- tetragonal MoNi2Si2 (P4/mbm, no. 127), Zn substitutional on Si, 1 in 12: HSE06 hybrid DFT substitution energy 1.30 eV
- delafossite CuLaO2 (R-3m, no. 166), Nb substitutional on La, 1 in 8: HISS (remark: doubtful: the moment doesn't fit the electron count, so bands are partly filled on this k-mesh) calculated widest gap in the density of states around EF 2.352 eV, calculated energy gap between occupied and unoccupied states 0.000 eV, net spin magnetic moment per cell 1 μ_B, largest local spin magnetic moment μ_spin 0.601 μ_B
- ilmenite-type ZnGeO3 (R-3), (10-11) surface, 12.4 Å film: DFT (PBEsol) surface energy γ 1.43 J m⁻²
- S2Si, Ga substitutional on Si in a sheet, 11.1% Ga: r2SCAN meta-GGA work function φ 6.58 eV
- AsBaGe, film, in (11-20) orientation,, about 9 Å thick, with Sb for the outermost As: HSE06 hybrid DFT mean density of states in a window of roughly ±0.2 eV centred on EF 0.324 states/eV per atom
- triclinic GaIn3PSb3 (P1, no. 1), Sn substitutional on P, 1 in 4: DFT-LDA (remark: doubtful: it includes the strain energy of another functional's geometry) substitution energy 0.87 eV
- Pd12In3Sn (P4/mmm), neutral Pd vacancy (site 5 of 5), 32-atom cell: r2SCAN+SOC mean density of states in a window of roughly ±0.4 eV centred on EF 0.633 states/eV per atom
- rhombohedral Au2PtSn3 (R-3c, no. 167): HSE06 hybrid DFT mean density of states in a window of roughly ±0.4 eV centred on EF 0.289 states/eV per atom
- tetragonal Ag4Cu (P4/mmm, no. 123), (1 1 0) surface plane, 8.1 Å film: SOGGA (remark: doubtful) mean density of states in a window of roughly ±0.2 eV centred on EF 0.284 states/eV per atom
- monoclinic Ag2Ba8PtRh (P2/m, no. 10), neutral vacant Ag site, 24-atom cell: HSE06 hybrid DFT mean density of states in a window of roughly ±0.4 eV centred on EF 0.564 states/eV per atom
- trigonal LaNi2ScSn2 (P-3m1, no. 164): MACE-MPA-0 (machine-learned potential) G_VRH 41.98 GPa, isotropic Young's modulus in the Voigt–Reuss–Hill (VRH) scheme 108.0 GPa, single-crystal elastic constant C11 169.0 GPa, single-crystal elastic constant C12 69.70 GPa, single-crystal elastic constant C13 49.44 GPa, single-crystal elastic constant C33 107.0 GPa
- NbWCr2 (P4/mmm), Hf substituting for W, 1 in 8: HSE06 hybrid DFT substitution energy 0.86 eV
- Sc8C5 (C2/m), Zr substituting for Sc (site 2 of 3), 1 in 16: MGGAC mean density of states in a window of roughly ±0.4 eV centred on EF 0.494 states/eV per atom
- monoclinic Co2FeZr (C2/m, no. 12), neutral vacant Zr site (20-fold site), 36-atom cell, from the pure elements: r2SCAN+rVV10 (remark: doubtful: it includes the strain energy of another functional's geometry) energy of formation 3.55 eV
- hexagonal FeGe2Ti6 (P-62m, no. 189), neutral antisite Fe on the Ge sublattice, 27-atom cell, from the pure elements: DFT (PBEsol) energy of formation 2.21 eV
- orthorhombic I3Pu (Cmcm, no. 63), free-standing 2D crystal, 1 layer: rVV10+U magnetic moment per atom 1.25 Bohr magnetons per atom
- trigonal Cl6CsInZn (P312, no. 149), neutral vacant Cl site, 27-atom cell, from the pure elements: DFT-LDA (remark: doubtful: it includes the strain energy of another functional's geometry) energy of formation 3.12 eV
- tetragonal GeLaNi2Sb (P4/nmm, no. 129): HSE06 hybrid DFT (remark: doubtful: it includes the strain energy of another functional's geometry) heat of formation -0.83 eV per atom
- hexagonal Te12Th7 (P-6, no. 174), neutral vacant Te site (site 3 of 4), 38-atom cell: r2SCAN meta-GGA mean density of states in a window of roughly ±0.4 eV centred on EF 0.436 states/eV per atom
- monoclinic Cd3PbSe2Te2 (Pm, no. 6), neutral antisite Te on the Pb sublattice, 32-atom cell: RS-DDH calculated widest gap in the density of states around EF 1.396 eV, calculated energy gap between occupied and unoccupied states 1.396 eV
- trigonal CuInY (P31m, no. 157), Zn substitutional on Cu (next to 3 In and 6 Y), 1 in 9: DFT (PBEsol) mean density of states in a window of roughly ±0.4 eV centred on EF 0.513 states/eV per atom
- monoclinic Ba2O4Si (P21/m, no. 11), B substitutional on Si, 1 in 8: DFT-LDA net spin magnetic moment per cell 1 μ_B, largest local spin magnetic moment μ_spin 0.494 μ_B
- tetragonal Pt9Sn2Zn (P4/mmm, no. 123), Pb substitutional on Sn, 1 in 8: r2SCAN meta-GGA substitution energy 1.10 eV
- monoclinic B2O9S2 (C2, no. 5), free-standing 2D crystal, 3 layers: HSE06+D3 conduction band minimum below the vacuum level 1.55 eV